Q: What does r2SCAN+rVV10 give for a rearranged form of amorphous SiO2 with free OH, after adsorbing 5.5 HF per nm² (1.45 nm² cell) (remark: a rebuilt layer, which a real surface needn't reach; from a provisional projection; one patch of a glass that a learned potential made)?
A: The initial mean ICOHP of the Si–O back bonds that survive modification, for surface Si that ends up lifted and bonded to 2 added F is -8.58 eV and the average ICOHP(Si–O) after modification over the back bonds that remain intact for a lifted surface Si bound to 2 added F is -9.28 eV.

Task: estimate the r2SCAN+rVV10 result for InGaZnO₄ (amorphous, initially bare) after 2-for-1 substitution of Cl for O at 3.4 O sites per square nanometer (1.16 nm² surface cell) (remark: a rebuilt layer, which a real surface needn't reach; from a provisional projection; one patch of a glass that a learned potential made).
Answer: avg. ICOHP (In–O back bonds, intact), before modification, surface In binding 3 added Cl -3.42 eV and mean ICOHP per intact In–O back bond in the modified surface, surface In carrying 3 added Cl -3.47 eV

Q: What does r2SCAN+rVV10 give for initially adsorbate-free anatase TiO₂(101) with 5.2 × 10¹⁴ O atoms/cm² replaced, 2 Br for each O (1.16 nm² surface cell) (remark: a rebuilt layer, which a real surface needn't reach; from a provisional projection)?
A: The avg. ICOHP (Ti–O back bonds, intact), before modification, surface Ti binding 1 added Br is -4.20 eV and the mean ICOHP per intact Ti–O back bond in the modified surface, surface Ti carrying 1 added Br is -4.17 eV.

Q: What does r2SCAN+rVV10 give for F-substituted hydroxylated hexagonal La₂O₃(0001) (rearranged OH termination, 10.0 OH replaced per nm²) (1.20 nm² surface cell) (remark: a rebuilt layer, which a real surface needn't reach; from a provisional projection)?
A: The avg. ICOHP (La–O back bonds, intact), before modification, surface La binding 3 added F is -3.50 eV and the mean ICOHP per intact La–O back bond in the modified surface, surface La carrying 3 added F is -3.64 eV.

Q: What does r2SCAN+rVV10 give for (111)-oriented bixbyite-phase In₂O₃ with HBr adsorbed on its previously bare surface at an areal density of 5.1 nm⁻² (1.78 nm² surface cell) (remark: a rebuilt layer, which a real surface needn't reach; from a provisional projection)?
A: The avg. ICOHP (In–O back bonds, intact), before modification, surface In binding 1 added Br is -3.83 eV and the mean ICOHP per intact In–O back bond in the modified surface, surface In carrying 1 added Br is -3.47 eV.

Task: estimate the r2SCAN+rVV10 result for hydroxyl-terminated monoclinic-phase HfO₂(-111) carrying 2.3 singly coordinated and 2.3 bridging OH groups per nm², after 3.1 OH groups per nm² were each replaced by one Br (1.31 nm² surface cell) (remark: from a provisional projection).
Answer: avg. ICOHP (Hf–O back bonds, intact), before modification, surface Hf binding 1 added Br -4.40 eV and mean ICOHP per intact Hf–O back bond in the modified surface, surface Hf carrying 1 added Br -4.48 eV

Task: estimate the r2SCAN+rVV10 result for HCl-covered MgO(100) (0.7 HCl/nm², initially bare) (1.41 nm² surface cell) (remark: from a provisional projection).
Answer: avg. ICOHP (Mg–O back bonds, intact), before modification, surface Mg binding 1 added Cl -1.37 eV and mean ICOHP per intact Mg–O back bond in the modified surface, surface Mg carrying 1 added Cl -1.19 eV

Q: What does r2SCAN+rVV10 give for rearranged bare β-Ga₂O₃(010) after hydrogen adsorption to a coverage of 20.4 nm⁻² (1.37 nm² surface cell) (remark: a rebuilt layer, which a real surface needn't reach; from a provisional projection)?
A: The avg. ICOHP (Ga–O back bonds, intact), before modification, surface Ga binding 1 added H is -4.76 eV and the mean ICOHP per intact Ga–O back bond in the modified surface, surface Ga carrying 1 added H is -5.13 eV.